First-principles data

When SiSSe [Ima2] (at 8 GPa) is calculated with HSE06+D3, the lowest zone-centre optic mode frequency (negative when imaginary) is 117.8 cm^-1.

When ScZrZn2 [Amm2] is calculated with HSE, the DOS within ~0.2 eV of EF is 0.570 states/eV per atom and the average Fermi velocity is 3.391 10⁵ m/s.

When Ca₂Pd₃As [R3̄m] is calculated with r²SCAN, the mass density is 6.994 g/cc, the nearest-neighbor distance averaged over all atoms is 2.786 Å, the lattice constant a is 5.556 Å, the c-axis lattice parameter is 12.64 Å and the average distance from the Pd site to its 12 nearest neighbors is 2.947 Å.

When NiO₂F₂ [P1̄] is calculated with r²SCAN+rVV10 (remark: without LO-TO splitting), the ω_max(Γ) is 1252 cm^-1.

We ran DD-RSH-CAM on Rb₂TlI₃ [Immm] and found that its calculated band gap is 5.23 eV.

When La₂Rh₂Au [P2/m] is calculated with PET-OMat-S (machine-learned potential), the V/N is 23.5 Å³ per atom.

When famatinite-type Cu₃AsSe₄ (+0.8% strain applied along the [001] axis) is calculated with r²SCAN (remark: without LO-TO splitting), the ω_max(Γ) is 226 cm^-1.

When MgCd₂Zn₂S₅ [Imm2] (-1% (001) biaxial strain) is calculated with mBJ, the calculated band gap is 3.14 eV.